Simulation summary

## orthorhombic Ti₂Cu₃ (Cmcm, No. 63), +4.5% shear, axes [001] and [100]
DFT (r2SCAN) results
calculated VBM–CBM gap: 0.00 eV

## Sn3PbO8 (Pm)
WC results
calculated VBM–CBM gap: 0.46 eV

## C16H8Br8GaS4Se8 (C2/c), -0.5% uniaxial strain along [001]
r2SCAN+D3(BJ) results
first-shell C bond distance (max.): 1.358 Å

## orthorhombic WTe₃ (Cmcm, No. 63), +3.6% shear, axes [001] and [100]
BEEF-vdW results
calculated VBM–CBM gap: 0.00 eV

## orthorhombic Li₅NBr₂ (Immm, No. 71), ε_biax = +3% in the (001) plane
DFT-PBEsol results
elastic strain energy: 6.028 meV per atom
mean in-plane stress (negative in compression): 1.984 GPa

## double perovskite LiLa₂RuO₆
hybrid DFT (HSE06) results
total magnetic moment per atom: 0.30 μ_B/atom

## La2InO2 (I4/mmm), +0.8% biaxial strain in the (001) plane
HSEsol results
average volume per atom: 24.1 Å³/atom

## trigonal TiNiCuAl (P3̄m1, No. 164)
hybrid DFT (HSE06) results
mean density of states in a window of roughly ±0.2 eV centred on E_F: 0.374 states/eV per atom